LaNaOSe (P4/nmm) | SevenNet-l3i5 (machine-learned potential) | bulk elastic modulus: 59 GPa
HgZn5S4Se2 (P3m1) | LDA | calculated E_gap: 0.66 eV